Within PET-OMAD-S (machine-learned potential), Hg₃Zn₃Se₅Te (#156) (remark: without LO-TO splitting) is found to have a highest Γ-point phonon frequency of 225 cm⁻¹.
ordered Sr₀.₅Ca₁.₅Si₀.₅Ge₀.₅O₄ (#5) was studied in BLYP+D3(BJ), where its atomic volume equals 14.1 Å3/atom.
LiScIrAs (#216) (fixed LiScIrSb cell) was studied in DFT-r2SCAN, where its mean nearest-neighbour (NN) spacing equals 2.780 Å and its mean bond length between the As site and its 8 nearest neighbours equals 2.780 Å.
Within DFT-r2SCAN, V₂W (#139) (fixed Nb₂W cell) is found to have an in-plane ρ0 × λ (⊥ c) of 5.889 10⁻¹⁶ Ω m² and an out-of-plane (c-axis) ρλ product of 11.61 10⁻¹⁶ Ω m².
CdInBiSe (#160) was studied in TASK, where its electronic density of states near the Fermi level (within about 0.2 eV) equals 0.033 states/eV per atom.
SrCd₂TeO₆ (#148) was studied in optPBE-vdW, where its bulk modulus K equals 108 GPa.
Within DFT-r2SCAN, RhPd (#141) (remark: without LO-TO splitting) is found to have a highest Γ-point phonon frequency of 234 cm⁻¹.
SrAl₂O₄ (strontium monoaluminate) (#227) was studied in BLYP (remark: doubtful: it includes the strain energy of another functional's geometry), where its E_form equals -2.98 eV atom⁻¹. As measured, SrAl2O4 (SOL-A) has a formation enthalpy of -559.4 kcal/mol (298 K).